DFT results

rhombohedral BaRa₂Al₃Si₃H₃ (R3, No. 146) / PET-MAD-S 1.6 (machine-learned potential) / bulk modulus B 46 GPa
monoclinic Nb₂CoMo₆ (C2/m, No. 12) / SevenNet-l3i5 (machine-learned potential) / bulk modulus B 239 GPa
tetragonal YMnPtP₂ (I-4m2, No. 119) / MACE-MPA-0 (machine-learned potential) / bulk modulus B 130 GPa
cubic Hf₄BN₃ (Pm-3m, No. 221) / vdW-DF3-opt1 / bulk modulus B 258 GPa